Simulation summary

Ba2 Ir1 O4 (No. 139) by HSE12s → DOS within ~0.4 eV of EF 0.387 states/eV per atom
B2 RuAl (Pm-3m), Nb substituting for Al, 1 in 16 by AM05 → DOS within ~0.4 eV of EF 0.739 states/eV per atom
Ag2 Ba4 Ga1 (No. 166), neutral V_Ba center (13-fold site), 28-atom cell by HSEsol → DOS within ~0.4 eV of EF 0.722 states/eV per atom
Ni1 Sn1 Zr4 (No. 124), neutral V_Sn center, 24-atom cell by HSE06 → DOS within ~0.4 eV of EF 0.853 states/eV per atom
Pd3Au8 (C2/m) by HISS → DOS within ~0.4 eV of EF 0.203 states/eV per atom
Ag1 Ba1 Si1 (No. 71) by LDA → DOS within ~0.4 eV of EF 0.628 states/eV per atom
B2 La4 N2 O3 (No. 8) by PBEsol → DOS within ~0.4 eV of EF 0.325 states/eV per atom, mixing enthalpy with respect to C2/m La4B2N5 and C2/m La4B2O5 -80.14 meV/atom
Pt7Ni5 (P2/m) by r2SCAN → DOS within ~0.4 eV of EF 1.024 states/eV per atom, spin polarization ratio near the Fermi energy -48.53 %, maximum local spin moment 1.001 Bohr magnetons